r2SCAN run on Sc2HfIr (space group No. 63) finished: nearest neighbours (Hf–Ir) = 2.65 Å, nearest neighbours (Sc–Ir) = 2.72 Å
r2SCAN run on Ca3Hf3TaN8 (space group No. 166) finished: nearest neighbours (Ta–N) = 2.10 Å, nearest neighbours (Hf–N) = 2.21 Å, nearest neighbours (Ca–N) = 2.47 Å
r2SCAN run on YPt3Zn2 (space group P63/mmc) finished: nearest neighbours (Pt–Zn) = 2.59 Å, nearest neighbours (Y–Pt) = 2.92 Å
r2SCAN run on Pt2InGa3 (space group No. 26) finished: nearest neighbours (Pt–Ga) = 2.52 Å, nearest neighbours (Pt–In) = 2.78 Å
r2SCAN run on MoP2 (molybdenum diphosphide) (space group No. 12) finished: nearest neighbours (P–P) = 2.20 Å, nearest neighbours (Mo–P) = 2.47 Å
r²SCAN+rVV10 run on C16H15N3O2 (space group No. 9) finished: nearest neighbours (C–H) = 1.08 Å, nearest neighbours (N–N) = 1.30 Å, nearest neighbours (C–N) = 1.36 Å, nearest neighbours (C–O) = 1.36 Å, nearest neighbours (C–C) = 1.38 Å
r2SCAN run on TiNbAs (space group No. 59) finished: nearest neighbours (Ti–As) = 2.55 Å, nearest neighbours (Nb–Nb) = 2.68 Å
r²SCAN+U run on Cs4CaMn3F12 (space group No. 229) finished: nearest neighbours (Mn–F) = 2.12 Å, nearest neighbours (Ca–F) = 2.26 Å, nearest neighbours (Cs–F) = 3.10 Å
r2SCAN run on ErPtGe2 (space group Immm) finished: nearest neighbours (Ge–Ge) = 2.36 Å, nearest neighbours (Pt–Ge) = 2.47 Å, nearest neighbours (Er–Ge) = 2.97 Å
r2SCAN run on La3AlGe (space group No. 12) finished: nearest neighbours (Al–Al) = 2.68 Å, nearest neighbours (La–Ge) = 3.15 Å, nearest neighbours (La–La) = 3.17 Å
r²SCAN+rVV10 run on C10H11F4N3O6 (space group No. 5) finished: nearest neighbours (H–N) = 1.03 Å, nearest neighbours (H–O) = 1.03 Å, nearest neighbours (C–H) = 1.08 Å, nearest neighbours (C–O) = 1.22 Å, nearest neighbours (C–F) = 1.35 Å, nearest neighbours (C–C) = 1.37 Å
r2SCAN run on Hf3Pt5 (space group No. 123) finished: nearest neighbours (Hf–Pt) = 2.73 Å, nearest neighbours (Pt–Pt) = 2.79 Å